KSeO2F (space group P21/m) | r2SCAN+rVV10 | volume 17.6 Å³/atom
ordered Cr2Se1.5S1.5 (space group R3, #146) | r²SCAN | largest atomic moment 2.84 μB | magnetisation 0.00 T | lead of parallel spins over the best other order -6 meV per magnetic atom
KNaAgPS4 (space group I-4, #82), gap: HSE06, wavelength: 1064, thickness: 500 | r2SCAN with independent particles and HSE06's gap, at 1064 nm | refractive index at 1064 nm, if that lies below the direct gap 2.12 | birefringence at 1064 nm, if that lies below the direct gap 0.083
K4WGeP4 (space group I222, #23) | r2SCAN+rVV10 | formation energy -0.46 eV/atom
CsK2OI (space group P63/mmc, #194) | r2SCAN+rVV10 | volume 32.1 Å³/atom
NaSnN (space group P63mc, #186) | an optimally tuned hybrid with spin-orbit coupling | theoretical band gap 1.77 eV
LaCu6P2 (space group P4/mmm, #123) | r²SCAN | density 7.34 g/cm³ | energy above competing phases 28 meV/atom | cohesive energy 4.23 eV/atom | states at Fermi level 0.37 per eV per atom
Cs2MnAuAs (space group P4/nmm, #129) | r2SCAN+rVV10 | largest atomic moment 3.86 μB | magnetisation 0.00 T | size of the spin polarisation at Fermi level 0.0 % | lead of parallel spins over the best other order -226 meV per magnetic atom
potassium pentafluorodistannate(II) (KSn2F5) (space group P-1, #2) | the Bethe-Salpeter equation (on r2SCAN's bands) | binding energy of the lowest singlet exciton by the Bethe-Salpeter equation 1.078 eV | height of the first bright exciton above the lowest singlet 165 meV | total oscillator strength of the first bright exciton 3.56 per nm³ | best-polarised oscillator strength of the first bright exciton 10.7 per nm³ | height of the lowest singlet exciton above the lowest triplet 758.1 meV
lanthanum oxide (La2O3) (space group Cmc21, #36) | r²SCAN | net magnetic moment 0.00 μB/atom
CsLaO2 (space group P63/mmc, #194) | HSE06 | theoretical least direct gap 4.32 eV
Sr2TaSbO6 (space group R-3, #148) | r²SCAN | density 6.64 g/cm³ | cohesive energy 5.83 eV/atom